PaIn₂Br₄Cl₂ [C2/m] | HSE06 | calculated minimum direct energy gap 2.97 eV
Tl2MgSiS4 [I-42m] | r2SCAN | energy above hull (E_hull) 35 meV per atom | cohesive energy per atom 3.71 eV per atom | ρ_calc 5.05 g/cc | formation energy with SOC -0.873 eV per atom
NaUO2(CO3) [Pmn21] | HSE06 | calculated energy band gap 3.4 eV
Np₃Tl₃NaS₈ [R-3m] | HSE06 | calculated energy band gap 1.9 eV